| Crystal | Space group | Case | Theory | Mean distance to the nearest neighbour [Å] | Mean distance from the Co site to its 8 nearest neighbours [Å] |
|---|---|---|---|---|---|
| NbW2Co4 | I4mm, tetragonal | on the lattice of NbW2Mo4 | DFT-r2SCAN | 2.722 | 2.731 |